First-principles data

Formula	Symmetry	Case	Theory	Result
Ag2MgGaS4	I-4, No. 82	-	DFT-r2SCAN	electric field gradient Vzz at Mg -0.22 ×10²¹ V/m²; ηQ(Mg) 0.00; absolute value of the nuclear quadrupole coupling constant of magnesium 1.08 MHz; highest pure quadrupole resonance frequency of magnesium 0.325 MHz; electric field gradient Vzz at Ga 0.28 ×10²¹ V/m²; ηQ(Ga) 0.00
AgInTiTe3	P2_1/m, No. 11	-	r2SCAN+rVV10	4d-projected electron count per Ag site in the occupied bands 9.8; normalized first moment of the occupied Ag 4d projected density of states about EF -5.23 eV; 5s-projected electron count per In site in the occupied bands 1.8; normalized first moment of the occupied In 5s projected density of states about EF -4.05 eV; 5p-projected electron count per In site in the occupied bands 1.2; 3d-projected electron count per Ti site in the occupied bands 2.8
CaLa7	Fm-3m	-	DFT-r2SCAN	unscreened plasma frequency 2.56 eV; root-mean-square Fermi velocity 3.12 ×10⁵ m/s; ρ0 × λ 25.5 ×10⁻¹⁶ Ω m²
Mg3CdI8	R-3m, No. 166	-	r2SCAN+rVV10	energy above the hull (EAH) 3 meV per atom; cohesive energy 2.62 eV atom⁻¹; volumetric mass density 4.77 g/cc; formation energy with SOC -1.074 eV atom⁻¹
FeCoSi2	Cm, No. 8	-	DFT-r2SCAN	electric field gradient Vzz at Fe -4.18 ×10²¹ V/m²; ηQ(Fe) 0.11; electric field gradient Vzz at Co -3.76 ×10²¹ V/m²; ηQ(Co) 0.81; absolute value of the nuclear quadrupole coupling constant of cobalt 38.2 MHz; highest pure quadrupole resonance frequency of cobalt 7.60 MHz
FeRh4IrPt2	P2/m, No. 10	-	DFT-r2SCAN	mean Bader charge on iron atoms 0.79 e; mean Bader charge on rhodium atoms -0.02 e; mean Bader charge on iridium atoms -0.34 e; mean Bader charge on platinum atoms -0.17 e
Y6CuAl5	Cmmm, No. 65	-	DFT-r2SCAN	C11 137 GPa; C12 7.3 GPa; C13 57.3 GPa; C22 140 GPa; C23 53.3 GPa; C33 92.1 GPa
simple cubic Sb	-	-	r2SCAN+rVV10	C11 153 GPa; C12 18.3 GPa; C44 16.5 GPa
Mn2Ir5GeB2	P4/mbm, No. 127	-	DFT-r2SCAN	abs(m_spin) on Mn (SOC) 4.10 μB
Y12Cr5C15	P-62m, No. 189	-	DFT-r2SCAN	mean Bader charge on yttrium atoms 1.79 e; mean Bader charge on chromium atoms 0.53 e; mean Bader charge on carbon atoms -1.61 e
La2NiN3	Immm, No. 71	-	DFT-r2SCAN	mean Bader charge on lanthanum atoms 1.84 e; mean Bader charge on nickel atoms 0.73 e; mean Bader charge on nitrogen atoms -1.47 e
Ca2Pt3CuSn4	P-4m2	-	DFT-r2SCAN	absolute value of the nuclear quadrupole coupling constant of copper 3.74 MHz; highest pure quadrupole resonance frequency of copper 1.87 MHz
CrNiPt3	Cmcm	-	DFT-r2SCAN	unscreened plasma frequency 3.54 eV; root-mean-square Fermi velocity 2.79 ×10⁵ m/s; ρ0 × λ 12.9 ×10⁻¹⁶ Ω m²; plasma frequency along the direction where it is lowest 2.36 eV; largest intraband plasma frequency 4.04 eV; ρλ product along the best axis 10.2 ×10⁻¹⁶ Ω m²
Sc2Co2AgZn5	P4/mbm, No. 127	-	DFT-r2SCAN	mean Bader charge on scandium atoms 1.50 e; mean Bader charge on cobalt atoms -0.73 e; mean Bader charge on silver atoms -0.41 e; mean Bader charge on zinc atoms -0.23 e
LaCoSiN	P4/nmm	-	DFT-r2SCAN	unscreened plasma energy of the conduction electrons 3.41 eV; minimum unscreened plasma energy over polarizations 3.33 eV; lowest plasmon energy ħω_pl 14.54 eV; solar absorptance at zero transmittance 62 %; daylight transmission at 10 nm thickness 44 %; spectral width of the hyperbolic regime 0.00 eV
Y3Pd2Sn3	Cmcm, No. 63	Sn-119 Moessbauer spectrometry	DFT-r2SCAN	average isomer shift relative to CaSnO3 or SnO2 1.71 mm/s